Calculated properties

HSE06 (relaxed in HSE06) + transition-state theory with r2SCAN prefactors predicts that interstitial H in amorphous In-Ga-Zn oxide (In:Ga:Zn = 2:1:2) (mean over samples) (remark: a learned potential made the glass; the activation energy is too high, to judge by measurements) has a log10 of the defect's diffusivity in cm²/s (charge +1, at 100 °C) of -18.3, a log10 of the defect's diffusivity in cm²/s (charge +1, at 200 °C) of -14.7, a log10 of the defect's diffusivity in cm²/s (charge +1, at 300 °C) of -12.3 and a log10 of the defect's diffusivity in cm²/s (charge +1, at 400 °C) of -10.7.

HISS + transition-state theory with r2SCAN prefactors gives interstitial H in amorphous Ga-Zn-O with an Ga/Zn atomic ratio of 2/1 (realization no. 5 of the 168-atom cell) (remark: a learned potential made the glass; the activation energy is too high, to judge by measurements) a log10 of the defect's diffusivity in cm²/s (at 100 °C, Fermi level at the conduction band minimum, with trapping at charge -1) of -35.6, a log10 of the defect's diffusivity in cm²/s (at 200 °C, Fermi level at the conduction band minimum, with trapping at charge -1) of -28.2, a log10 of the defect's diffusivity in cm²/s (at 300 °C, Fermi level at the conduction band minimum, with trapping at charge -1) of -23.4 and a log10 of the defect's diffusivity in cm²/s (at 400 °C, Fermi level at the conduction band minimum, with trapping at charge -1) of -20.1.

DD-PBE0 + transition-state theory with r2SCAN prefactors gives interstitial hydrogen in low-density amorphous InGaZnO$_{4}$ (4.75 g/cm³) (realization no. 3 of the 168-atom cell) (remark: a learned potential made the glass; the activation energy is too high, to judge by measurements) a log10 of the defect's diffusivity in cm²/s (at 100 °C, Fermi level at the conduction band minimum, with trapping at charge -1) of -27.6, a log10 of the defect's diffusivity in cm²/s (at 200 °C, Fermi level at the conduction band minimum, with trapping at charge -1) of -22.1, a log10 of the defect's diffusivity in cm²/s (at 300 °C, Fermi level at the conduction band minimum, with trapping at charge -1) of -18.6 and a log10 of the defect's diffusivity in cm²/s (at 400 °C, Fermi level at the conduction band minimum, with trapping at charge -1) of -16.1.

HSE06 (relaxed in HSE06) + transition-state theory with r2SCAN prefactors gives interstitial H in amorphous In-Ga-Zn oxide (In:Ga:Zn = 1:4:1) (174-atom sample no. 6) (remark: a learned potential made the glass; the activation energy is too high, to judge by measurements) a log10 of the defect's diffusivity in cm²/s (at 100 °C, Fermi level at the conduction band minimum, with trapping at charge -1) of -21.0, a log10 of the defect's diffusivity in cm²/s (at 200 °C, Fermi level at the conduction band minimum, with trapping at charge -1) of -16.8, a log10 of the defect's diffusivity in cm²/s (at 300 °C, Fermi level at the conduction band minimum, with trapping at charge -1) of -14.0 and a log10 of the defect's diffusivity in cm²/s (at 400 °C, Fermi level at the conduction band minimum, with trapping at charge -1) of -12.1.

r2SCAN + transition-state theory predicts that an O vacancy in amorphous In-Ga-Zn oxide (In:Ga:Zn = 10:1:1) (177-atom sample no. 6) (remark: a learned potential made the glass; not checked against measurements; corrected for the glass's own relaxation) has a log10 of the defect's diffusivity in cm²/s (charge +2, at 100 °C) of -15.1, a log10 of the defect's diffusivity in cm²/s (charge +2, at 200 °C) of -12.0, a log10 of the defect's diffusivity in cm²/s (charge +2, at 300 °C) of -10.1 and a log10 of the defect's diffusivity in cm²/s (charge +2, at 400 °C) of -8.8.

HSE06 (relaxed in HSE06) + transition-state theory with r2SCAN prefactors predicts that hydrogen interstitial (H_i) in a-In-Ga-Zn-O with In:Ga:Zn = 1:2:1 (realization no. 2 of the 171-atom cell) (remark: a learned potential made the glass; the activation energy is too high, to judge by measurements) has a log10 of the defect's diffusivity in cm²/s (charge +1, at 100 °C) of -20.0, a log10 of the defect's diffusivity in cm²/s (charge +1, at 200 °C) of -16.1, a log10 of the defect's diffusivity in cm²/s (charge +1, at 300 °C) of -13.6 and a log10 of the defect's diffusivity in cm²/s (charge +1, at 400 °C) of -11.8.

DD-PBE0 + transition-state theory with r2SCAN prefactors predicts that oxygen vacancy in 2:3:1 amorphous In-Ga-Zn oxide (In:Ga:Zn cation ratio) (realization no. 3 of the 174-atom cell) (remark: a learned potential made the glass; not checked against measurements) has a log10 of the defect's diffusivity in cm²/s (charge +2, at 100 °C) of -20.9, a log10 of the defect's diffusivity in cm²/s (charge +2, at 200 °C) of -16.9, a log10 of the defect's diffusivity in cm²/s (charge +2, at 300 °C) of -14.5 and a log10 of the defect's diffusivity in cm²/s (charge +2, at 400 °C) of -12.8.

HSE06 (relaxed in HSE06) + transition-state theory with r2SCAN prefactors gives hydrogen interstitial (H_i) in a-In-Ga-Zn-O with In:Ga:Zn = 2:1:1 (mean across samples) (remark: a learned potential made the glass; the activation energy is too high, to judge by measurements) a log10 of the defect's diffusivity in cm²/s (charge +1, at 100 °C) of -18.7, a log10 of the defect's diffusivity in cm²/s (charge +1, at 200 °C) of -15.0, a log10 of the defect's diffusivity in cm²/s (charge +1, at 300 °C) of -12.6 and a log10 of the defect's diffusivity in cm²/s (charge +1, at 400 °C) of -11.0.

HSE06 (relaxed in HSE06) + transition-state theory with r2SCAN prefactors gives an O vacancy in amorphous Ga-Zn oxide (Ga:Zn = 5:1) (mean over samples) (remark: a learned potential made the glass; not checked against measurements) a log10 of the defect's diffusivity in cm²/s (charge +2, at 100 °C) of -23.3, a log10 of the defect's diffusivity in cm²/s (charge +2, at 200 °C) of -18.7, a log10 of the defect's diffusivity in cm²/s (charge +2, at 300 °C) of -15.6 and a log10 of the defect's diffusivity in cm²/s (charge +2, at 400 °C) of -13.5.

r2SCAN + transition-state theory predicts that interstitial H in amorphous In-Ga-Zn oxide (In:Ga:Zn = 3:1:1) (mean over samples) (remark: a learned potential made the glass; the activation energy is too high, to judge by measurements) has a log10 of the defect's diffusivity in cm²/s (at 100 °C, Fermi level at the conduction band minimum, with trapping at charge -1) of -18.7, a log10 of the defect's diffusivity in cm²/s (at 200 °C, Fermi level at the conduction band minimum, with trapping at charge -1) of -15.0, a log10 of the defect's diffusivity in cm²/s (at 300 °C, Fermi level at the conduction band minimum, with trapping at charge -1) of -12.6 and a log10 of the defect's diffusivity in cm²/s (at 400 °C, Fermi level at the conduction band minimum, with trapping at charge -1) of -11.0.

HSE06 (relaxed in HSE06) + transition-state theory with r2SCAN prefactors predicts that hydrogen interstitial (H_i) in a-In-Ga-Zn-O with In:Ga:Zn = 5:1:6 (realization no. 3 of the 162-atom cell) (remark: a learned potential made the glass; the activation energy is too high, to judge by measurements) has a log10 of the defect's diffusivity in cm²/s (charge +1, at 100 °C) of -18.3, a log10 of the defect's diffusivity in cm²/s (charge +1, at 200 °C) of -14.6, a log10 of the defect's diffusivity in cm²/s (charge +1, at 300 °C) of -12.3 and a log10 of the defect's diffusivity in cm²/s (charge +1, at 400 °C) of -10.6.

DD-PBE0 + transition-state theory with r2SCAN prefactors predicts that an O vacancy in amorphous Ga-Zn oxide (Ga:Zn = 1:2) (156-atom sample no. 3) (remark: a learned potential made the glass; not checked against measurements; corrected for the glass's own relaxation) has a log10 of the defect's diffusivity in cm²/s (at 100 °C, Fermi level at the conduction band minimum, with trapping at charge 0) of -38.8, a log10 of the defect's diffusivity in cm²/s (at 200 °C, Fermi level at the conduction band minimum, with trapping at charge 0) of -30.6, a log10 of the defect's diffusivity in cm²/s (at 300 °C, Fermi level at the conduction band minimum, with trapping at charge 0) of -25.3 and a log10 of the defect's diffusivity in cm²/s (at 400 °C, Fermi level at the conduction band minimum, with trapping at charge 0) of -21.5.

HISS + transition-state theory with r2SCAN prefactors gives interstitial H in amorphous In-Ga-Zn oxide (In:Ga:Zn = 1:1:4) (156-atom sample no. 1) (remark: a learned potential made the glass; the activation energy is too high, to judge by measurements; the highest saddle's energy is only estimated) a log10 of the defect's diffusivity in cm²/s (charge +1, at 100 °C) of -17.7, a log10 of the defect's diffusivity in cm²/s (charge +1, at 200 °C) of -14.0, a log10 of the defect's diffusivity in cm²/s (charge +1, at 300 °C) of -11.6 and a log10 of the defect's diffusivity in cm²/s (charge +1, at 400 °C) of -10.0.

HSE06 (relaxed in HSE06) + transition-state theory with r2SCAN prefactors gives an O vacancy in amorphous In-Ga oxide (In:Ga = 1:2) (mean over samples) (remark: a learned potential made the glass; not checked against measurements) a log10 of the defect's diffusivity in cm²/s (at 100 °C, Fermi level at the conduction band minimum, with trapping at charge 0) of -21.1, a log10 of the defect's diffusivity in cm²/s (at 200 °C, Fermi level at the conduction band minimum, with trapping at charge 0) of -16.8, a log10 of the defect's diffusivity in cm²/s (at 300 °C, Fermi level at the conduction band minimum, with trapping at charge 0) of -14.1 and a log10 of the defect's diffusivity in cm²/s (at 400 °C, Fermi level at the conduction band minimum, with trapping at charge 0) of -12.2.

DD-PBE0 + transition-state theory with r2SCAN prefactors gives hydrogen interstitial (H_i) in a-In-Ga-Zn-O with In:Ga:Zn = 2:1:3 (realization no. 4 of the 162-atom cell) (remark: a learned potential made the glass; the activation energy is too high, to judge by measurements; the highest saddle's energy is only estimated) a log10 of the defect's diffusivity in cm²/s (charge +1, at 100 °C) of -18.0, a log10 of the defect's diffusivity in cm²/s (charge +1, at 200 °C) of -14.4, a log10 of the defect's diffusivity in cm²/s (charge +1, at 300 °C) of -12.1 and a log10 of the defect's diffusivity in cm²/s (charge +1, at 400 °C) of -10.6.

r2SCAN + transition-state theory gives interstitial H in amorphous Ga-Zn-O with an Ga/Zn atomic ratio of 1/1 (realization no. 5 of the 162-atom cell) (remark: a learned potential made the glass; the activation energy is too high, to judge by measurements) a log10 of the defect's diffusivity in cm²/s (at 100 °C, Fermi level at the conduction band minimum, with trapping at charge -1) of -15.0, a log10 of the defect's diffusivity in cm²/s (at 200 °C, Fermi level at the conduction band minimum, with trapping at charge -1) of -12.3, a log10 of the defect's diffusivity in cm²/s (at 300 °C, Fermi level at the conduction band minimum, with trapping at charge -1) of -10.5 and a log10 of the defect's diffusivity in cm²/s (at 400 °C, Fermi level at the conduction band minimum, with trapping at charge -1) of -9.3.